r2SCAN meta-GGA gives the point defect Rh$_{Mg}$ in rocksalt magnesium oxide a nearest-neighbor Rh-O distance (charge state +3) of 1.98 Å, a Δr(Rh) from the lattice site, q = +3 of 0.01 Å, a nearest-neighbor Rh-O distance (charge state +2) of 2.01 Å, a Δr(Rh) from the lattice site, q = +2 of 0.01 Å, a nearest-neighbor Rh-O distance (charge state +1) of 2.09 Å and a Δr(Rh) from the lattice site, q = +1 of 0.01 Å.
r2SCAN meta-GGA gives the point defect Rh$_{Hf}$ in monoclinic hafnium oxide a nearest-neighbor Rh-O distance (charge state +2) of 1.88 Å, a Δr(Rh) from the lattice site, q = +2 of 0.21 Å, a nearest-neighbor Rh-O distance (charge state -1) of 1.99 Å, a Δr(Rh) from the lattice site, q = -1 of 0.28 Å, a nearest-neighbor Rh-O distance (charge state -3) of 1.99 Å and a Δr(Rh) from the lattice site, q = -3 of 0.90 Å.
DD-RSH-CAM gives the point defect Rh$_{Al}$ in α-alumina a nearest-neighbor Rh-O distance (charge state +4) of 1.85 Å, a Δr(Rh) from the lattice site, q = +4 of 0.17 Å, a nearest-neighbor Rh-O distance (charge state +3) of 1.85 Å, a Δr(Rh) from the lattice site, q = +3 of 0.15 Å, a nearest-neighbor Rh-O distance (charge state +2) of 1.82 Å and a Δr(Rh) from the lattice site, q = +2 of 0.08 Å.
HSE06 hybrid DFT predicts that the point defect Rh$_{Sn}$ in tetragonal tin monoxide has a nearest-neighbor Rh-O distance (charge state 0) of 1.96 Å, a Δr(Rh) from the lattice site, q = 0 of 0.76 Å, a nearest-neighbor Rh-O distance (charge state -1) of 2.05 Å and a Δr(Rh) from the lattice site, q = -1 of 0.92 Å.
HSE06 hybrid DFT predicts that Rh on Ti's site in anatase TiO2 (space group I41/amd) has a nearest-neighbor Rh-O distance (charge state +3) of 1.87 Å, a Δr(Rh) from the lattice site, q = +3 of 0.03 Å, a nearest-neighbor Rh-O distance (charge state +2) of 1.88 Å, a Δr(Rh) from the lattice site, q = +2 of 0.00 Å, a nearest-neighbor Rh-O distance (charge state +1) of 1.87 Å and a Δr(Rh) from the lattice site, q = +1 of 0.05 Å.